DFT results

Q: What does r²SCAN+rVV10 give for a sheet of InSbTe3 [C2/m] (2 layers) (remark: doubtful)?
A: The density of states within about 0.2 eV of the Fermi level is 0.086 states/eV per atom.

Task: estimate the GGA-PBE result for a (0001) film of Bi (about 8 Å thick).
Answer: density of states within about 0.2 eV of the Fermi level 0.092 states/eV per atom

Q: What does GGA-PBE give for the (100) facet of LuNi2B2C [I4/mmm] (6.9 Å thick film)?
A: The density of states within about 0.2 eV of the Fermi level is 0.501 states/eV per atom.

Q: What does rev-vdW-DF2 give for a sheet of RuPd4AlI2 [I4/mmm] (2 layers)?
A: The density of states within about 0.2 eV of the Fermi level is 0.788 states/eV per atom.

Task: estimate the GGA-PBE result for the (100) facet of InSb [Imm2] (11.2 Å thick film) (remark: doubtful).
Answer: density of states within about 0.2 eV of the Fermi level 0.436 states/eV per atom

Task: estimate the GGA-PBEsol result for the (010) surface of CeSi [Pnma] (3.8 Å film).
Answer: density of states within about 0.2 eV of the Fermi level 3.526 states/eV per atom, spin polarisation near the Fermi level 95.24 % and largest spin moment on one atom 0.879 μB

Q: What does GGA-PBE give for the (110) facet of MoCoSi [F-43m] (7.8 Å thick film)?
A: The density of states within about 0.2 eV of the Fermi level is 0.355 states/eV per atom.

Q: What does GGA-PBEsol give for the (001) facet of TiN (10.6 Å thick film)?
A: The density of states within about 0.2 eV of the Fermi level is 0.430 states/eV per atom.

Q: What does GGA-PBEsol give for the (110) facet of ordered Ti0.5Zr0.5N [P4/mmm] (8.8 Å thick film)?
A: The density of states within about 0.2 eV of the Fermi level is 0.437 states/eV per atom.

Q: What does GGA-PBE give for the (110) facet of ordered W0.25Mo0.75 [Cmme] (6.5 Å thick film)?
A: The density of states within about 0.2 eV of the Fermi level is 1.080 states/eV per atom.

Q: What does rev-vdW-DF2 give for the (100) surface of WMoN2 [Imm2] (4.3 Å film)?
A: The density of states within about 0.2 eV of the Fermi level is 0.680 states/eV per atom.

Q: What does GGA-PBE give for the (100) facet of MoSi2-type Hf2Cu (7.8 Å thick film)?
A: The density of states within about 0.2 eV of the Fermi level is 1.001 states/eV per atom.

Q: What does r²SCAN+rVV10 give for the (110) surface of Ru2PtNi2Al5 [P4/mmm] (4.3 Å film) (remark: doubtful)?
A: The density of states within about 0.2 eV of the Fermi level is 0.614 states/eV per atom.

Task: estimate the GGA-PBE result for the (111) facet of Al (4.7 Å thick film) (remark: doubtful).
Answer: density of states within about 0.2 eV of the Fermi level 0.606 states/eV per atom

Task: estimate the GGA-PBE result for a film, in (001) orientation, of Cu2Sb (~12 Å thick, outermost Sb replaced by Pb).
Answer: density of states within about 0.2 eV of the Fermi level 0.404 states/eV per atom

Task: estimate the GGA-PBE result for the (010) surface of CoPd2Ni3 [Amm2] (3.7 Å film) (remark: doubtful).
Answer: density of states within about 0.2 eV of the Fermi level 1.522 states/eV per atom

Q: What does PBE+D3(BJ) give for ZrVSe2Te2 [Pm]?
A: The density of states within about 0.2 eV of the Fermi level is 0.520 states/eV per atom, the spin polarisation near the Fermi level is 56.09 % and the largest spin moment on one atom is 1.338 μB.

Task: estimate the DFT-LDA result for CdAl5 [P2/m].
Answer: density of states within about 0.2 eV of the Fermi level 0.394 states/eV per atom

Task: estimate the GGA-PBE result for the (11-20) facet of TaVC [P3m1] (4.5 Å thick film).
Answer: density of states within about 0.2 eV of the Fermi level 0.927 states/eV per atom

Q: What does optB88-vdW give for the (110) facet of MoGeSi [I4mm] (11.6 Å thick film)?
A: The density of states within about 0.2 eV of the Fermi level is 0.556 states/eV per atom.

Q: What does PBE+D4 give for a film, in (11-20) orientation, of SrLa (≈12-Å-thick layer)?
A: The density of states within about 0.2 eV of the Fermi level is 1.920 states/eV per atom.

Task: estimate the GGA-PBEsol result for TiReSi [P-62m].
Answer: density of states within about 0.2 eV of the Fermi level 0.240 states/eV per atom

Q: What does GGA-PBE give for the (111) facet of Ni (12.2 Å thick film)?
A: The density of states within about 0.2 eV of the Fermi level is 1.789 states/eV per atom, the spin polarisation near the Fermi level is -80.83 % and the largest spin moment on one atom is 0.696 μB.

Task: estimate the revPBE result for the (110) facet of MnCoPdNi [Pmm2] (8.5 Å thick film).
Answer: density of states within about 0.2 eV of the Fermi level 0.887 states/eV per atom, spin polarisation near the Fermi level -60.96 % and largest spin moment on one atom 3.993 μB